Calculations on an O atom (bonded to 2 In, 1 Ga and 1 Zn at 1.86 to 2.56 Å) in low-density amorphous InGaZnO₄ (4.75 g/cm³) (pristine structure from quench run 3) with r2SCAN with semicore states (remark: such values missed their lab check; a learned potential made the glass; the sign means little, as η is near 1) yield a quadrupole coupling C_Q of ¹⁷O of -3.06 MHz.